{"compound": "AlN(0001) with 3/4 ML F, relative to top-layer Al", "system": "etch step *AlF2 + *N + HF(g) + H2O(g) → *AlF2-F + *N-H + H2O(g) (HF splitting its H-F bond over AlF2 and N, with H2O as the proton's relay), 1.00 nm² cell", "method": "r2SCAN+rVV10", "remark": "not checked against measurements; a barrierless path may exist; a higher saddle may lie on the way; a lower path may exist; other bonds change too; the polar slab has an unscreened field; the product isn't quite the equation's; the saddle covers only a later part of the step; the saddle covers only part of the step", "reverse barrier (from the adsorbed products) [eV]": 1.10}
{"compound": "amorphous In2O3", "system": "In atom (with a share of the trapped electrons; neighbours O at 2.10, 2.18 and 2.26 Å; nearest metal In at 2.85 Å; 2.63 Å from the defect) at interstitial H (charge -1; as a hydroxyl; nearest metals In at 2.6 Å, In at 2.7 Å, In at 2.8 Å, In at 3.5 Å and In at 3.6 Å)", "method": "LAK on r2SCAN geometries", "remark": "such values missed their lab check, which had only other elements; a learned potential made the glass; the structure isn't a minimum in HSE06; it may ionize in a larger cell; metals trap two of the electrons, and in HSE06 such forms are almost never as stable as charge +1; includes a lasting rearrangement of the glass", "quadrupole coupling C_Q of ¹¹⁵In [MHz]": -306, "field-gradient asymmetry η": 0.80}
{"compound": "Co adatom on Nb(100)", "method": "transition-state theory on r2SCAN+rVV10", "remark": "this method missed its lab check on barriers; the prefactor is assumed, and may be tenfold off", "rate per path of exchange with a surface atom (25 °C) [s⁻¹]": 9.8e-12, "rate per path of exchange with a surface atom (100 °C) [s⁻¹]": 5.2e-07, "rate per path of exchange with a surface atom (250 °C) [s⁻¹]": 0.12, "rate per path of exchange with a surface atom (400 °C) [s⁻¹]": 120}
{"compound": "Al/TaC(100) (single adatom, bare surface)", "system": "unreacted with the surface", "method": "RPBE", "remark": "the same calculation in r2SCAN+rVV10 missed its lab check", "binding energy against the free atom (positive if bound) [eV]": 2.65}
{"compound": "SiGe (F-43m) with Be replacing 3.12% of the Si atoms (7.3×10²⁰ cm⁻³)", "system": "ordered alloy, periodic array of neutral dopants, at the undoped r2SCAN lattice, no spin-orbit coupling", "method": "HSE06 on r2SCAN geometries", "remark": "not checked against measurements", "Fermi level below the valence band edge [eV]": 0.427, "Fermi level below the conduction band edge [eV]": 1.383}
{"compound": "TiF4 adsorbed on Al-terminated Al3Ti(110) precovered with 15.0 F per nm²", "system": "1.4 nm² cell", "method": "rev-vdW-DF2", "remark": "the surface itself rearranges; an adsorbed state may be short-lived; the layer has a lower arrangement that the search missed; may include a further rebuilding of the surface", "longest Ti-F bond length within the adsorbate [Å]": 1.77}
{"compound": "the aqueous cleavage of the In-O bond of In(OH)2(H2O)-OSi(OH)3 (a cluster model of a silicate of In) by HCl", "system": "3 further explicit waters, etchant at 1 mol/L, its parts already together, a path on which the metal first binds the new group", "method": "ωB97M-V/SMD//B3LYP-D4", "remark": "this method missed its lab check; the metal has fewer neighbors than in many solids, so may react far more easily than its film; the metal may hold too few waters; ωB97M-V's barriers on metals are below measured ones; forms with a further bridge, which can be much lower, were left out", "Gibbs energy barrier at 25 °C (largest rise from the reactants or any minimum reached first) [kJ/mol]": 31.5, "log10 of the Eyring rate per bond in s⁻¹ (25 °C, 1 mol/L of preassociated etchant)": 7.3}
{"compound": "zinc-blende GaAs", "space_group": "F-43m", "system": "interstitial Ta, net spin 3 μB at charge +2 and 2 μB at charge +1", "method": "DD-r2SCAN", "remark": "from an extrapolated curve; such barriers missed their lab check, and real ones can be far lower", "classical capture barrier from the configuration-coordinate curves (electron capture at charge +2) [eV]": 0.11}